When the reaction Zr* + 4 F* + NH3(g) → Zr vacancy + ZrF4(NH3)(g) at a top Zr atom (originally bonded to 6 F) on amorphous ZrF4 (1.39 nm² cell) is calculated with HSE06-D3(BJ)//r2SCAN+rVV10 (remark: not checked against measurements; one site of one small amorphous model), the overall reaction energy, normalised to the number of atoms removed is 1.73 eV.
We ran rev-vdW-DF2//r2SCAN+rVV10 on the reaction Al* + 3 F* + NMe3(g) → Al vacancy + AlF3(NMe3)(g) at a top Al atom (originally bonded to 5 F) on α-AlF3(01-12) at its fivefold site (1.92 nm² cell) (remark: not checked against measurements) and found that its overall reaction energy, normalised to the number of atoms removed is 2.86 eV.
When the reaction Ga* + 3 F* + 2 SiBr4(g) → Ga vacancy + GaFBr2(g) + 2 SiFBr3(g) at a top Ga atom (originally bonded to 5 F) on fivefold site of GaF$_3$(01$\bar{1}$2) (A = 2.01 nm² per surface cell) is calculated with ωB97M-V//r2SCAN+rVV10 (remark: r2SCAN+rVV10 missed its lab check on which materials etch), the overall reaction energy, normalised to the number of atoms removed is 2.38 eV.
When the reaction Zr* + 4 F* + 4 HCOOH(g) → Zr vacancy + Zr(HCOO)4(g) + 4 HF(g) at a top Zr atom (originally bonded to 6 F; already out on the surface, 6.4 Å from its lattice site) on fluorinated monoclinic ZrO2(-111), with 18.0 F per nm² (in a rebuilt form of the surface, 1.33 nm² cell) is calculated with r2SCAN+rVV10 (remark: this method missed its lab check on which materials etch; the last uptake includes an O atom's return to its site; the surface has many rebuilt forms, and lower ones may exist; the surface is metastable, as it has a lower form), the overall reaction energy, normalised to the number of atoms removed is 3.26 eV.
We ran RPBE//r2SCAN+rVV10 on the reaction Sn* + 4 F* + 3 HBr(g) → Sn vacancy + SnFBr3(g) + 3 HF(g) at a top Sn atom (originally bonded to 6 F) on SnF4(001) (1.65 nm² cell) (remark: r2SCAN+rVV10 missed its lab check on which materials etch) and found that its overall reaction energy, normalised to the number of atoms removed is -0.14 eV.
We ran HSE06-D3(BJ)//r2SCAN+rVV10 on the reaction Hf* + 4 F* + 4 H2(g) → HfH4(g) + 4 HF(g) at the added Hf atom (originally bonded to 6 F) on HfF$_4$(100) plus one HfF$_4$ unit (A = 1.52 nm² per surface cell) (remark: r2SCAN+rVV10 missed its lab check on which materials etch) and found that its overall reaction energy, normalised to the number of atoms removed is 10.50 eV.